{"compound": "homogeneous gas reaction TaCl₅ + SiH₂ → Ta(SiH₂Cl)Cl₄ (bond insertion)", "method": "CCSD(T)//ωB97X-D3(BJ)", "remark": "the same calculation in ωB97M-V missed its lab check on transition metals' reaction enthalpies; the bond is only partly broken in the product", "reaction enthalpy at 298 K [kJ/mol]": -196.7}
{"compound": "gas-phase protolysis Pt(MeCp)(CH3)3 + HCOOH → Pt(HCOO)(CH3)3 + MeCpH", "system": "MeCpH: 1-methylcyclopentadiene", "method": "PBE0-D3(BJ)//ωB97X-D3(BJ)", "remark": "the same calculation in ωB97M-V missed its lab check on transition metals' reaction enthalpies", "reaction enthalpy at 298 K [kJ/mol]": 53.7}
{"compound": "gas-phase reaction LaI3 + NH3 → LaI2(NH2) + HI", "method": "PBE0-D3(BJ)", "remark": "not checked against measurements", "reaction enthalpy at 298 K [kJ/mol]": 108.7, "reaction entropy at 298 K and 1 bar [J/(mol K)]": 10}
{"compound": "gas-phase reaction cyclo[C(CH2)CHCHCHCH] → cyclo[C(CH)CHCHCHCH] + H", "method": "RPBE//PBE0-D3(BJ)", "reaction enthalpy at 298 K [kJ/mol]": 440.4}
{"compound": "vapor-phase ligand metathesis of MoF₅ with AlCl₃ giving MoClF₄ and AlCl₂F", "method": "PBE0-D3(BJ)//ωB97X-D3(BJ)", "remark": "not checked against measurements", "reaction enthalpy at 298 K [kJ/mol]": -26.3}
{"compound": "vapor-phase ligand metathesis of WOF₄ with Zn(C₂H₅)₂ giving WO(C₂H₅)F₃ and Zn(C₂H₅)F", "method": "ωB97M-V//ωB97X-D3(BJ)", "remark": "not checked against measurements", "reaction enthalpy at 298 K [kJ/mol]": 8.6, "Gibbs energy of reaction at 100 °C and 1 bar [kJ/mol]": 7.0, "Gibbs energy of reaction at 200 °C and 1 bar [kJ/mol]": 6.3, "Gibbs energy of reaction at 300 °C and 1 bar [kJ/mol]": 5.6, "Gibbs energy of reaction at 400 °C and 1 bar [kJ/mol]": 4.8}
{"compound": "SiF₄ + HCOOH → SiF₃OCHO + HF (gas-phase protonolysis)", "method": "r2SCAN-D4//ωB97X-D3(BJ)", "reaction enthalpy at 298 K [kJ/mol]": 58.7}
{"compound": "gas-phase reaction AlH2(CH3CH(CH3)O) → AlH(CH3CH(CH3)O) + H", "method": "optB88-vdW//PBE0-D3(BJ)", "remark": "not checked against measurements", "reaction enthalpy at 298 K [kJ/mol]": 343.2}
{"compound": "gas-phase reaction MoCl4(PMe3)2 + NH3 → MoCl3(NH2)(PMe3)2 + HCl", "method": "r2SCAN-D4//PBE0-D3(BJ)", "remark": "not checked against measurements", "reaction enthalpy at 298 K [kJ/mol]": 51.3}
{"compound": "the gas-phase reaction ScCl3 + NH3 → ScCl2(NH2) + HCl", "method": "ωB97M(2)//PBE0-D3(BJ)", "remark": "not checked against measurements", "reaction enthalpy at 298 K [kJ/mol]": 89.6}
{"compound": "gas-phase reaction SiMe3(OEt) + NH3 → SiMe3(NH2) + EtOH", "method": "ωB97M-V//PBE0-D3(BJ)", "remark": "not checked against measurements", "reaction enthalpy at 298 K [kJ/mol]": 51.3, "Gibbs energy of reaction at 298 K and 1 bar [kJ/mol]": 45, "Gibbs energy of reaction at 500 K and 1 bar [kJ/mol]": 38, "Gibbs energy of reaction at 700 K and 1 bar [kJ/mol]": 30}
{"compound": "the gas-phase ligand exchange SiHCl3 + Al(N(CH3)2)3 → SiCl3N(CH3)2 + AlH(N(CH3)2)2", "method": "PBE0-D3(BJ)//ωB97X-D3(BJ)", "remark": "not checked against measurements", "reaction enthalpy at 298 K [kJ/mol]": -1.1}
{"compound": "vapor-phase ligand metathesis of In(CH₃)₃ with AlI₃ giving In(CH₃)₂I and Al(CH₃)I₂", "method": "CCSD(T)//ωB97X-D3(BJ)", "remark": "not checked against measurements", "reaction enthalpy at 298 K [kJ/mol]": -50.7}
{"compound": "gas-phase reaction ZrCl4 → ZrCl3 + Cl", "method": "optB88-vdW//PBE0-D3(BJ)", "remark": "not checked against measurements", "reaction enthalpy at 298 K [kJ/mol]": 481.2}
{"compound": "gas-phase reaction Hf(CH3O)3Cp + Si(OH)(NH2)3 → Hf(OSi(NH2)3)(CH3O)2Cp + CH3OH", "system": "second reactant: a molecular model of a silanol on nitride; surface modeled: silicon nitride", "method": "PBE0-D3(BJ)//ωB97X-D3(BJ)", "remark": "not checked against measurements", "reaction enthalpy at 298 K [kJ/mol]": -21.4}
{"compound": "vapor-phase ligand metathesis of IrF₆ with SiH₂I₂ giving IrF₅I and SiH₂FI", "method": "CCSD(T)//ωB97X-D3(BJ)", "remark": "not checked against measurements; strong spin-orbit coupling is left out", "reaction enthalpy at 298 K [kJ/mol]": -130.1}